DFT results

Task: estimate the PBEsol result for the (101) surface of SrGa6 (P4/nbm) (7.2 Å film) (remark: doubtful: the cells may differ in a second way, such as a distortion that only some of them made, so their differences needn't come from the stated change).
Answer: electron work function 3.8 eV

Task: estimate the HLE17 result for OsRuP4(110) surface (P2/m) (10.1 Å slab).
Answer: electron work function 5.9 eV

Task: estimate the HSE06 result for Rh2ZnGe(110) surface (Fm-3m) (6.3 Å slab).
Answer: electron work function 4.6 eV

Q: What does PBEsol give for Co2Cu5(100) surface (C2/m) (4.1 Å slab)?
A: The electron work function is 4.8 eV.